Calculated properties

| Formula | System | Functional | Remark | Spectral width of the emission at T = 0 K (h⁺ capture, initial q = +1) [eV] |
|---|---|---|---|---|
| monoclinic HfO₂ | cobalt interstitial, net spin 1 μB at charge +2 and 2 μB at charge +1 | DD-r2SCAN | a lower electronic state was found; the host also self-traps holes; such values missed their lab check | 0.60 |